Simulation summary

an O vacancy near the interface of amorphous Al2O3 on bixbyite In2O3(001) (1.2 Å into the amorphous Al2O3 from interface 1, total charge +2, reaction: H in the O vacancy + H on a nearby anion → the vacancy + H2) was studied in r²SCAN (remark: one path at one site in one model; not checked against measurements), where its reverse barrier equals 0.40 eV.